First-principles data

ordered In₀.₅Ga₀.₅Se (Pmma, No. 51), 2D slab, 2 ML by rVV10 -> directional harmonic mean hole mass ⟨1/m_h*⟩⁻¹ 1.733 m₀
Au₂BaSiS₂Se₂ (P2₁2₁2, No. 18) by r²SCAN -> directional harmonic mean hole mass ⟨1/m_h*⟩⁻¹ 0.495 m₀, median energy of optical transitions 5.552 eV